formula	system	method	remark	result
freestanding (011)-oriented monoclinic Hf0.5Zr0.5O2 (P21/c) thin film with a thickness of 8 cation layers	alternating Hf/Zr layers, 3 substitution(s) of 2 F for one O per 38 Å² cell on each side	r²SCAN on r²SCAN+rVV10 geometries	not checked against measurements	surface energy γ (mean of both faces, relative to the crystal and free HF and H2O at 0 K) -0.89 J/m²; energy above the monoclinic bulk (space group P21/c), with HF and H2O referenced to the free molecules at 0 K -260.0 meV per cation; reaction energy ΔEr of the pristine film with HF, releasing H2O, per O replaced by 2 F (negative if favourable) -1.996 eV; absolute value of the vacuum-level discontinuity across the film 0.06 eV
freestanding (101)-oriented tetragonal ZrO2 (P42/nmc) thin film with a thickness of 5 cation layers	top and bottom surfaces each with 6 H2O added per 45 Å², Miller indices of the 3.6 × 3.6 × 5.2 Å cell	one-shot HSE06 on r²SCAN+rVV10 orbitals and geometries	the same calculation in r2SCAN+rVV10 missed its lab check	surface energy γ (mean of both faces, relative to the crystal and free H2O at 0 K) -0.58 J/m²; adsorption energy per H2O relative to the bare film (negative if favorable) -0.825 eV
a free-standing (010) film of 6 cation layers cut from monoclinic (P21/c) HfO2	with 1 × (O replaced by 2 F) on each face per 26 Å² cell	r²SCAN+rVV10	not checked against measurements	surface energy γ (mean of both faces, relative to the crystal and free HF and H2O at 0 K) 0.45 J/m²; energy above the monoclinic bulk (space group P21/c), with HF and H2O referenced to the free molecules at 0 K 123.5 meV per cation; reaction energy ΔEr of the pristine film with HF, releasing H2O, per O replaced by 2 F (negative if favourable) -2.212 eV; absolute value of the vacuum-level discontinuity across the film 0.00 eV; ΔIP vs. bare film (bulk VBM reference, mean of both surfaces) 0.05 eV
isolated slab of 4 cation layers cleaved from bulk rutile TiO2 (P42/mnm) along the (110) plane	2×1 in-plane cell, uptake of 2 H2O per face per 38 Å²	r²SCAN on r²SCAN+rVV10 geometries	the same calculation in r2SCAN+rVV10 missed its lab check	surface energy γ (mean of both faces, relative to the crystal and free H2O at 0 K) -0.22 J/m²; adsorption energy per H2O relative to the bare film (negative if favorable) -0.975 eV